rev-vdW-DF2 gives an antiparallel bilayer of ZrS2 on GaSe midway between AbbA BaC and AbbA CbA stacking (sites lettered from the bottom, anions in capitals, strained to a common lattice) (remark: not checked against measurements; sensitive to the choice of valence shells) an E_rel (reference stacking: AbbA BaC) of 5.50 meV per unit cell and an interlayer distance between facing atomic planes of 3.186 Å.